First-principles data

Task: estimate the PBEsol on HSE06 geometries result for a F–Cl defect pair (F$_{\mathrm{i}}$–Cl$_{\mathrm{C}}$) in 4H-silicon carbide (4H polytype, charge +1, spin 1/2, on the hexagonal site of C, about C1 symmetry, nucleus: Cl with 4 Si at 2.06 to 2.55 Å and 1 F at 2.18 Å, part of the defect, 2.55 Å from the atom with the most spin) (remark: the isotropic part lacks core polarization; in a test radical the isotropic part was over 25% off the all-electron value).
Answer: a$_{iso}$(³⁵Cl) 77.5 MHz and axial part b of the chlorine-35 hyperfine interaction (where A∥ = a + 2b) 2.47 MHz